At the r2SCAN level, Th2GaAs (space group #166) shows an average volume per atom of 28 Å3/atom. According to r2SCAN+rVV10, Ce2N2Te (space group #164) has a theoretical bandgap of 0.5 eV. At the HSE06 level, K2ZnH4 (potassium tetrahydridozincate) (space group #11) shows a theoretical minimum direct energy gap of 5.31 eV. According to HSE06, Be9H4O7 (space group I-4m2) has a theoretical bandgap of 7.0 eV. At the r2SCAN level, YTcSi (space group #129) shows a highest magnetic moment on any atom of 0.53 Bohr magnetons, a magnetization of 0.05 T, a spin polarization ratio at the Fermi energy (absolute value) of 37 % and an energy change from FM to the most stable non-FM ordering of 11 meV per magnetic atom. According to our DFT code (PBEsol), Si: silicon with 1 H added and 2 Si removed, in charge state −1, structure 5a677a has an energy change from the start of -0.55 eV. At the r2SCAN level, the (11-23) surface of CaLaSi (space group P63/mmc) shows a surface energy per unit area of 0.6 J/m2. At the VASP (PBEsol, Makov-Payne) level, Al38Ga4In6N48 doped with carbon shows a (+/−) transition level depth of 0.550 eV and a U value of the defect of 0.857 eV.